Computed values

| formula | symmetry | theory | result |
|---|---|---|---|
| Ag2F3 | C2/c | r2SCAN shifted to the HSE06 gap | calculated absorption onset relative to the band gap 0.09 eV; absorption threshold for vertical transitions at α = 10 μm⁻¹ 2.40 eV; direct contribution to the absorption coefficient at 589 nm 0.00 per μm; photovoltaic efficiency limit of a 0.5 μm film from direct optical transitions 14.7 % |
| C18H20N2O6S2 | C2 | r2SCAN+rVV10 | N 2p PDOS per atom integrated over occupied states 3.2; mean energy of the filled nitrogen 2p states measured from the valence band edge -5.81 eV; S 3p PDOS per atom integrated over occupied states 4.0; mean energy of the filled sulfur 3p states measured from the valence band edge -2.89 eV |
| Al2BaO4 | P212121 | r2SCAN meta-GGA | electron effective mass along a 0.45 mₑ; me*[001] 0.46 mₑ; me* along b 0.50 mₑ |
| C20H20F6O4PS8 | P-1 | r2SCAN+rVV10 | Im ε_inter at ħω = 0.5 eV 0.02; Im ε_inter at ħω = 0.75 eV 0.60; Im ε_inter at ħω = 1 eV 0.69; Im ε_inter at ħω = 1.25 eV 0.82; Im ε_inter at ħω = 1.5 eV 2.3; Im ε_inter at ħω = 2 eV 0.07 |